Compound, Space group, Case, Theory, VBM depth below vacuum [eV]
Cu₂BaO₂ (100) surface, "I4₁/amd, no. 141", -, r2SCAN, 3.41
TiP₂S₆ (110) surface, "Fdd2, no. 43", -, r2SCAN, 6.21
pyrochlore Tc₂Bi₂O₇ (111) surface, -, -, r2SCAN+rVV10, 3.92
BiIn₂BaSb (210) surface, "P2/m, no. 10", -, r2SCAN+rVV10, 3.88
chalcopyrite zinc germanium diarsenide (110) surface, -, -, r2SCAN+rVV10, 5.18
NbAg₂SbO₆ (001) surface, "C2, no. 5", -, r2SCAN, 5.56
Sc2Te3, R-3c, (0001) surface, r2SCAN+rVV10, 5.81
Mo2O3, Pbcn, (100) surface, r2SCAN, 4.28
zinc disulfide (ZnS₂), "P6₃/mmc, no. 194", (0001) surface, r2SCAN+rVV10, 4.93
BeB₂O₄ (112̄0) surface, "R3̄, no. 148", -, r2SCAN, 5.81
sodium metaaluminate (NaAlO₂), "Pna2₁, no. 33", (110) surface, r2SCAN+rVV10, 4.00
olivine magnesium manganese orthosilicate (100) surface, -, -, r2SCAN+U+rVV10, 4.58